Simulation summary

Crystal  Space group  Theory  Result
RbBiSiS₄  P2₁/c  r2SCAN+rVV10  electron effective mass for density of states calculations 0.77 m₀; effective conduction band density of states (300 K) 1.7e+19 cm^-3; energy distance from the lowest conduction band to the next 0.00 eV; effective mass (holes) 2.5 m₀; m_h* (DOS) 5.2 m₀; effective density of states in the valence band at 300 K 3e+20 cm^-3
C9H9NO2S  P-1  r2SCAN+rVV10  electron effective mass for density of states calculations 8.5 m₀; effective conduction band density of states (300 K) 6.2e+20 cm^-3; energy distance from the lowest conduction band to the next 0.02 eV; effective mass (holes) 4.5 m₀; m_h* (DOS) 7.0 m₀; effective density of states in the valence band at 300 K 4.7e+20 cm^-3
Na₃CuO₃  P4₂/mnm  r²SCAN  electron effective mass for density of states calculations 13 m₀; effective conduction band density of states (300 K) 1.2e+21 cm^-3; energy distance from the lowest conduction band to the next 0.00 eV; effective mass (holes) 18 m₀; m_h* (DOS) 18 m₀; effective density of states in the valence band at 300 K 1.9e+21 cm^-3
K₂BrClF₈  Immm  r²SCAN  electron effective mass for density of states calculations 4.4 m₀; effective conduction band density of states (300 K) 2.3e+20 cm^-3; energy distance from the lowest conduction band to the next 0.02 eV; effective mass (holes) 4.6 m₀; m_h* (DOS) 5.3 m₀; effective density of states in the valence band at 300 K 3.1e+20 cm^-3
Rb₂SnSb₂Se₆  P3̄  r2SCAN+rVV10  electron effective mass for density of states calculations 0.52 m₀; effective conduction band density of states (300 K) 9.5e+18 cm^-3; energy distance from the lowest conduction band to the next 1.41 eV; effective mass (holes) 1.2 m₀; m_h* (DOS) 5.2 m₀; effective density of states in the valence band at 300 K 3e+20 cm^-3
ordered Zr₀.₅Ti₀.₅RhSb  Pm  r²SCAN  electron effective mass for density of states calculations 0.76 m₀; effective conduction band density of states (300 K) 1.7e+19 cm^-3; energy distance from the lowest conduction band to the next 0.06 eV; effective mass (holes) 0.76 m₀; m_h* (DOS) 2.3 m₀; effective density of states in the valence band at 300 K 8.9e+19 cm^-3
TbHoN2  R-3m  r²SCAN  electron effective mass for density of states calculations 0.54 m₀; effective conduction band density of states (300 K) 1e+19 cm^-3; effective mass (holes) 0.46 m₀; m_h* (DOS) 1.1 m₀; effective density of states in the valence band at 300 K 3e+19 cm^-3; energy separation ΔE to the next valence band 0.00 eV
Cs₂GeP₂  Ibam  r2SCAN+rVV10  electron effective mass for density of states calculations 2.7 m₀; effective conduction band density of states (300 K) 1.1e+20 cm^-3; energy distance from the lowest conduction band to the next 0.00 eV; effective mass (holes) 1.0 m₀; m_h* (DOS) 1.1 m₀; effective density of states in the valence band at 300 K 2.8e+19 cm^-3
AgBi₂SbS₅  Cmc2₁  r2SCAN+rVV10  electron effective mass for density of states calculations 0.32 m₀; effective conduction band density of states (300 K) 4.6e+18 cm^-3; energy distance from the lowest conduction band to the next 0.40 eV; effective mass (holes) 0.62 m₀; m_h* (DOS) 0.95 m₀; effective density of states in the valence band at 300 K 2.3e+19 cm^-3
Ca₄MgNi₃Si₈O₂₄  C2  r2SCAN+U  electron effective mass for density of states calculations 18 m₀; effective conduction band density of states (300 K) 1.9e+21 cm^-3; energy separation to the next conduction band of the same spin 0.00 eV; effective mass (holes) 14 m₀; m_h* (DOS) 10 m₀; effective density of states in the valence band at 300 K 8.2e+20 cm^-3
PbZrF₆  Fm3̄m  r²SCAN  electron effective mass for density of states calculations 3.4 m₀; effective conduction band density of states (300 K) 1.6e+20 cm^-3; energy distance from the lowest conduction band to the next 0.21 eV; effective mass (holes) 0.78 m₀; m_h* (DOS) 1.9 m₀; effective density of states in the valence band at 300 K 6.5e+19 cm^-3
Rb₂LiNbS₄  P1̄  r2SCAN+rVV10  electron effective mass for density of states calculations 2.6 m₀; effective conduction band density of states (300 K) 1e+20 cm^-3; energy distance from the lowest conduction band to the next 0.02 eV; effective mass (holes) 2.2 m₀; m_h* (DOS) 2.5 m₀; effective density of states in the valence band at 300 K 9.8e+19 cm^-3
Cs₂HgZn₂Se₄  C2/m  r2SCAN+rVV10  electron effective mass for density of states calculations 0.31 m₀; effective conduction band density of states (300 K) 4.4e+18 cm^-3; energy distance from the lowest conduction band to the next 1.06 eV; effective mass (holes) 0.88 m₀; m_h* (DOS) 3.6 m₀; effective density of states in the valence band at 300 K 1.7e+20 cm^-3
W2MoS6  P3m1  r2SCAN+rVV10  electron effective mass for density of states calculations 1.6 m₀; effective conduction band density of states (300 K) 5.2e+19 cm^-3; energy distance from the lowest conduction band to the next 0.37 eV; effective mass (holes) 0.90 m₀; m_h* (DOS) 0.84 m₀; effective density of states in the valence band at 300 K 1.9e+19 cm^-3
FrTbO₂  P6₃/mmc  r²SCAN  electron effective mass for density of states calculations 1.1 m₀; effective conduction band density of states (300 K) 2.9e+19 cm^-3; energy distance from the lowest conduction band to the next 0.34 eV; effective mass (holes) 1.3 m₀; m_h* (DOS) 1.4 m₀; effective density of states in the valence band at 300 K 4.4e+19 cm^-3
VO₂  Pnma  r2SCAN+U  electron effective mass for density of states calculations 1.4 m₀; effective conduction band density of states (300 K) 4e+19 cm^-3; energy separation to the next conduction band of the same spin 0.13 eV; opposite-spin CB edge relative to the overall CB minimum 0.90 eV; effective mass (holes) 1.8 m₀; m_h* (DOS) 1.9 m₀
ordered Cd₀.₇₅Zn₀.₂₅O  P4̄3m  r²SCAN  electron effective mass for density of states calculations 0.061 m₀; effective conduction band density of states (300 K) 3.8e+17 cm^-3; effective mass (holes) 2.0 m₀; m_h* (DOS) 4.6 m₀; effective density of states in the valence band at 300 K 2.5e+20 cm^-3; energy separation ΔE to the next valence band 0.00 eV
(H₃O)Al(H₅O₂)F₅·2H₂O  Pc  r2SCAN+rVV10  electron effective mass for density of states calculations 0.54 m₀; effective conduction band density of states (300 K) 9.9e+18 cm^-3; energy distance from the lowest conduction band to the next 0.87 eV; effective mass (holes) 7.2 m₀; m_h* (DOS) 10 m₀; effective density of states in the valence band at 300 K 8e+20 cm^-3
Ag₃PO₄  Pmn2₁  r²SCAN  electron effective mass for density of states calculations 0.42 m₀; effective conduction band density of states (300 K) 6.8e+18 cm^-3; energy distance from the lowest conduction band to the next 2.68 eV; effective mass (holes) 3.9 m₀; m_h* (DOS) 7.1 m₀; effective density of states in the valence band at 300 K 4.7e+20 cm^-3
Ba₆Pd₅O₁₅  C2  r²SCAN  electron effective mass for density of states calculations 6.0 m₀; effective conduction band density of states (300 K) 3.7e+20 cm^-3; energy distance from the lowest conduction band to the next 0.00 eV; m_h* (DOS) 19 m₀; effective density of states in the valence band at 300 K 2.1e+21 cm^-3; energy separation ΔE to the next valence band 0.24 eV
Pb₂ScSbO₆  C2/c  r²SCAN  electron effective mass for density of states calculations 0.39 m₀; effective conduction band density of states (300 K) 6.1e+18 cm^-3; energy distance from the lowest conduction band to the next 0.65 eV; effective mass (holes) 1.2 m₀; m_h* (DOS) 3.0 m₀; effective density of states in the valence band at 300 K 1.3e+20 cm^-3
KAgCrCl6  C2  r2SCAN+U+rVV10  electron effective mass for density of states calculations 15 m₀; effective conduction band density of states (300 K) 1.4e+21 cm^-3; energy separation to the next conduction band of the same spin 0.00 eV; effective mass (holes) 17 m₀; m_h* (DOS) 9.4 m₀; effective density of states in the valence band at 300 K 7.2e+20 cm^-3
CaAg2F4  Cmmm  r²SCAN  electron effective mass for density of states calculations 0.53 m₀; effective conduction band density of states (300 K) 9.6e+18 cm^-3; energy distance from the lowest conduction band to the next 4.20 eV; effective mass (holes) 1.5 m₀; m_h* (DOS) 3.9 m₀; effective density of states in the valence band at 300 K 1.9e+20 cm^-3
SrLaCuSe₃  Cmcm  r2SCAN+rVV10  electron effective mass for density of states calculations 0.82 m₀; effective conduction band density of states (300 K) 1.9e+19 cm^-3; energy distance from the lowest conduction band to the next 0.36 eV; effective mass (holes) 1.5 m₀; m_h* (DOS) 2.3 m₀; effective density of states in the valence band at 300 K 8.8e+19 cm^-3